First-principles data

SrAg5In7 (Imm2, No. 44) was studied in r²SCAN+rVV10, where its ρ equals 8.39 g/cm³, its energy relative to the most stable decomposition products equals 7 meV/atom, its atomization energy per atom equals 2.99 eV per atom and its density of states at the Fermi level equals 0.29 per eV per atom.
Within DFT (r2SCAN), AgHg2GaS4 (I-42m, No. 121) is found to have an elastic shear modulus of 17 GPa and an elastic modulus (E) of 46 GPa.